With LDA, we obtain for Y2LuGaO (space group P4/mmm) (at 15 GPa) an average DOS within approximately ±0.2 eV of the Fermi level of 0.440 states/eV per atom.
Calculations on MAX-phase V<sub>2</sub>GaC with r2SCAN+SOC yield an average DOS within approximately ±0.2 eV of the Fermi level of 0.563 states/eV per atom.
Calculations on BaPt<sub>3</sub>Ag<sub>2</sub> (space group P6/mmm) with vdW-DF2 yield an average DOS within approximately ±0.2 eV of the Fermi level of 0.354 states/eV per atom.
With WC, we obtain for Ca2HgNSb (space group P4/mmm) an average DOS within approximately ±0.2 eV of the Fermi level of 0.292 states/eV per atom.
With r2SCAN, we obtain for TiRu2IrAl2 (space group Cmmm) an average DOS within approximately ±0.2 eV of the Fermi level of 0.320 states/eV per atom, an orientationally averaged unscreened plasma frequency of 4.642 eV and a ρ<sub>0λ</sub> averaged over transport directions of 15.33 10⁻¹⁶ Ω m².
Calculations on V<sub>4</sub>NbB<sub>4</sub> (space group I4/m) (on the lattice of V4NbC4) with r2SCAN+SOC yield an average DOS within approximately ±0.2 eV of the Fermi level of 0.432 states/eV per atom.
Calculations on SrCaN<sub>4</sub> (space group C2) (-1% uniaxial strain along [010]) with TASK yield an average DOS within approximately ±0.2 eV of the Fermi level of 0.431 states/eV per atom.
Calculations on Mo3B4 (space group Immm) with vdW-DF-cx yield an average DOS within approximately ±0.2 eV of the Fermi level of 0.442 states/eV per atom.
Calculations on TaW<sub>5</sub> (space group Cmmm) with HSE06 yield an average DOS within approximately ±0.2 eV of the Fermi level of 0.243 states/eV per atom.
Calculations on TiMoS<sub>3</sub>Te (space group P3m1) with PBEsol yield an average DOS within approximately ±0.2 eV of the Fermi level of 0.453 states/eV per atom and a highest spin moment of any atom of 0.000 Bohr magnetons.
With r2SCAN+SOC, we obtain for Pd<sub>8</sub>Te (space group I4/mmm) (-1% uniaxial strain along [001]) an average DOS within approximately ±0.2 eV of the Fermi level of 0.964 states/eV per atom.
With LDA, we obtain for CaPdZnGe (space group R3m) an average DOS within approximately ±0.2 eV of the Fermi level of 0.409 states/eV per atom and a mean Fermi speed of 5.888 10⁵ m/s.
With LAK, we obtain for Hf<sub>2</sub>Mo (space group Cmcm) (-1% uniaxial strain along [010]) an average DOS within approximately ±0.2 eV of the Fermi level of 0.995 states/eV per atom.
Calculations on TiPdRhGa (space group I-4m2) with AM05 yield an average DOS within approximately ±0.2 eV of the Fermi level of 0.514 states/eV per atom and a mean Fermi speed of 2.225 10⁵ m/s.
Calculations on Y<sub>2</sub>TeSe (space group R3m) (+1.5% uniaxial strain along [11-20], other dimensions held) with HSE12s yield an average DOS within approximately ±0.2 eV of the Fermi level of 0.115 states/eV per atom, a strain-induced change in total energy of 2.180 meV/atom and a stress along the uniaxial loading direction (positive for tension) of 1.745 GPa.
Calculations on HfZrSi<sub>2</sub> (space group Amm2) (on the lattice of HfZrGa2) with PBEsol yield an average DOS within approximately ±0.2 eV of the Fermi level of 0.282 states/eV per atom, a mean Fermi speed of 4.431 10⁵ m/s, an orientationally averaged unscreened plasma frequency of 3.296 eV and a ρ<sub>0λ</sub> averaged over transport directions of 26.44 10⁻¹⁶ Ω m².
With r2SCAN-L, we obtain for V<sub>3</sub>Al (space group P4/mmm) (-1.6% biaxial strain in the (100) plane) an average DOS within approximately ±0.2 eV of the Fermi level of 0.813 states/eV per atom, a mean Fermi speed of 2.540 10⁵ m/s, a strain-induced change in total energy of 6.077 meV/atom and a half-trace of the in-plane stress tensor (compression negative) of -4.103 GPa.
With LDA, we obtain for WPt<sub>2</sub>Ni<sub>2</sub> (space group C2/m) an average DOS within approximately ±0.2 eV of the Fermi level of 0.776 states/eV per atom.
Calculations on B2 IrAl (-2.25% uniaxial strain along [001], other dimensions held) with PBEsol yield an average DOS within approximately ±0.2 eV of the Fermi level of 0.325 states/eV per atom, a mean Fermi speed of 3.249 10⁵ m/s, a strain-induced change in total energy of 8.870 meV/atom and a stress along the uniaxial loading direction (positive for tension) of -9.793 GPa.
With r2SCAN, we obtain for CuGaTe<sub>2</sub> (space group R-3m) an average DOS within approximately ±0.2 eV of the Fermi level of 0.577 states/eV per atom, a mean Fermi speed of 6.846 10⁵ m/s, an orientationally averaged unscreened plasma frequency of 6.039 eV, a Drude ħω_p (ab-plane component) of 6.008 eV, a bare c-axis plasma frequency ω<sub>p</sub>,c of 6.101 eV and a ρ<sub>0λ</sub> averaged over transport directions of 10.61 10⁻¹⁶ Ω m².
Calculations on Co<sub>2</sub>FePd<sub>5</sub> (space group I4/mmm) with r2SCAN yield an average DOS within approximately ±0.2 eV of the Fermi level of 0.716 states/eV per atom, a spin polarization near E<sub>F</sub> of -71.65 % and a highest spin moment of any atom of 3.547 Bohr magnetons.
Calculations on ZrMoS<sub>3</sub>Te (space group P3m1) with BEEF-vdW yield an average DOS within approximately ±0.2 eV of the Fermi level of 0.722 states/eV per atom and a highest spin moment of any atom of 0.000 Bohr magnetons.
Calculations on Zr<sub>3</sub>VC<sub>2</sub>N<sub>2</sub> (space group P-6m2) with r2SCAN-L yield an average DOS within approximately ±0.2 eV of the Fermi level of 0.394 states/eV per atom.
Calculations on CoB (space group Pnma) (-0.8% biaxial strain in the (001) plane) with rev-vdW-DF2 yield an average DOS within approximately ±0.2 eV of the Fermi level of 0.203 states/eV per atom, a strain-induced change in total energy of 1.574 meV/atom and a half-trace of the in-plane stress tensor (compression negative) of -4.144 GPa.